First-principles data

ωB97M-V//r2SCAN+rVV10 gives the reaction O-H* + HfBr4 → O-HfBr3* + HBr (first ligand exchange) on α-cristobalite SiO2(101) with 4.9 single silanols per nm² (1.63 nm² cell) (remark: not checked against measurements) an adsorption energy before reaction (negative if bound) of -1.19 eV, a reaction energy (from the separated reactants to the separated products) of -0.65 eV, a reaction energy (from the separated reactants to the separated products, at the best site found) of -0.75 eV, a reaction energy (from the separated reactants to the adsorbed products, before desorption) of -0.89 eV and a desorption energy of the gaseous product of 0.24 eV. rev-vdW-DF2//r2SCAN+rVV10 gives the reaction Si3H8(g) → Si2H5* + SiH3* (dissociative adsorption) at neighbouring atoms of two dimers in one row (bare Si and bare Si) on H/Si(001)-(2×1), H-covered everywhere but the reaction site (A = 2.36 nm² per surface cell) (remark: not checked against measurements) an adsorption energy before reaction (negative if bound) of -0.56 eV and a reaction energy (from the separated reactants to the product) of -2.84 eV.